Simulation summary

* Ni5AlAs in P4/mmm: PET-OMat-S (machine-learned potential) shear modulus (Hill average) 74.28 GPa, Young's modulus (Hill average) 194.8 GPa, elastic constant C11 236.1 GPa, elastic constant C12 131.2 GPa, elastic constant C13 146.0 GPa, elastic constant C33 228.2 GPa
* NbPt2Co in P4/mmm: PET-OMat-S (machine-learned potential) shear modulus (Hill average) 107.5 GPa, Young's modulus (Hill average) 280.5 GPa, elastic constant C11 345.0 GPa, elastic constant C12 195.7 GPa, elastic constant C13 179.2 GPa, elastic constant C33 355.4 GPa